Computed values

crystal & space group & system & theory & remark & result \\
\hline
zincblende indium phosphide & - & Ca in an interstitial position (Ca$_{i}$), in the lowest-energy configuration along its migration path & r2SCAN & a rival form or path lies close; this method missed its lab check & isotropic principal value of the elastic dipole (positive if it expands the crystal) (charge +2, Fermi level at the valence band top) 12.8 eV \\
zinc-blende GaAs & F-43m & Pt on Ga's site, in its lowest form at each charge & HSE06 & the spin is unsure & isotropic principal value of the elastic dipole (positive if it expands the crystal) (charge 0) -0.1 eV \\
diamond-cubic germanium & - & substitutional Se atom (Se$_{Ge}$), ground-state configuration in each charge state & HSE06 & - & isotropic principal value of the elastic dipole (positive if it expands the crystal) (charge +1, Fermi level at the valence band top) 4.9 eV \\